Simulation summary

formula & symmetry & case & theory & lattice thermal conductivity κ$_L$ in the a direction [W m-1 K-1] & lattice thermal conductivity along [010] [W m-1 K-1] & lattice thermal conductivity along the c axis [W m-1 K-1] \\
\hline
Bi3(TeO6)(BO3) & P63 & at 600 K & r2SCAN meta-GGA & 1.3 & 1.3 & 1.5 \\
ScGaO3 & C2/c & at 600 K & r2SCAN meta-GGA & 5.9 & 6.6 & 8.8 \\